First-principles data

Cu₂ZnO₄ (Fd3̄m) / r²SCAN / E_form: -0.95 eV per atom